HfAgZn (P4/nmm), (001) surface, 10.7 Å film by PBEsol => surface energy 2.54 J/m2
Au3 Hf2 Pd1 (P4mm, tetragonal), (110) face, 7.4 Å thick film by r²SCAN+rVV10+SOC (remark: doubtful: it includes the strain energy of another functional's geometry) => surface energy 1.80 J/m2
B2 C1 Y1 (Pbam, orthorhombic), (100) face, 10.0 Å thick film by r2SCAN => surface energy 2.47 J/m2
RhGeO4 (Cmmm), (100) surface, 12.6 Å film by vdW-DF3-opt1 (remark: doubtful: it includes the strain energy of another functional's geometry) => surface energy 1.17 J/m2
Li1 Ru1 Si1 Ta1 (F-43m, cubic), (110) face, 14.8 Å thick film by r2SCAN => surface energy 2.30 J/m2
MgCu2In (Fm-3m), (110) surface, 8.9 Å film by PBEsol => surface energy 0.93 J/m2
Mo1 Ta3 (Pmma, orthorhombic), (100) face, 11.5 Å thick film by r2SCAN => surface energy 2.71 J/m2
Co2 Cs1 P2 (I4/mmm, tetragonal), (100) face, 3.6 Å thick film by HSE06 (remark: doubtful: it includes the strain energy of another functional's geometry) => surface energy 1.07 J/m2
Al1 Rh2 Ta1 (P4/mmm, tetragonal), (110) face, 8.1 Å thick film by r2SCAN => surface energy 2.57 J/m2
Al1 Bi1 S2 (R-3m, rhombohedral), (11-20) face, 5.2 Å thick film by mBEEF (remark: doubtful: it includes the strain energy of another functional's geometry) => surface energy 0.44 J/m2
Ge1 La1 Ni1 (P63/mmc, hexagonal), (11-20) face, 6.2 Å thick film by r²SCAN+rVV10 => surface energy 1.55 J/m2
Fe1 O1 Pd1 Te1 (P4/nmm, tetragonal), (101) face, 3.5 Å thick film by BEEF-vdW (remark: doubtful: it includes the strain energy of another functional's geometry) => surface energy 0.40 J/m2